According to PBE+D3(BJ), a neutral Pt vacancy (next to 2 S, 4 Se and 2 Ta) in TaPt3S2Se6 (space group Pm) (36-atom cell) has a mean radial shift ⟨Δr⟩ of the defect's first neighbours (negative if inward) of -0.060 Å and a maximum host-atom displacement of 0.543 Å.
At the r2SCAN level, neutral antisite Ni on the Al sublattice (next to 10 Al and 2 Ni) in Al5 Ni1 (space group P2/m, #10) (simulation box of 36 atoms) shows a mean radial shift ⟨Δr⟩ of the defect's first neighbours (negative if inward) of -0.056 Å and a maximum host-atom displacement of 0.421 Å.
According to PBE, a neutral O vacancy defect (next to 1 W) in ordered W₀.₅Mo₀.₅O₃ (space group P4cc, #103) (simulation box of 32 atoms) has a mean radial shift ⟨Δr⟩ of the defect's first neighbours (negative if inward) of 0.651 Å and a maximum host-atom displacement of 0.651 Å.
According to PBE, a neutral vanadium vacancy defect in Ge1 S8 V4 (space group I4̄m2, #119) (simulation box of 26 atoms) has a mean radial shift ⟨Δr⟩ of the defect's first neighbours (negative if inward) of -0.004 Å and a maximum host-atom displacement of 0.123 Å.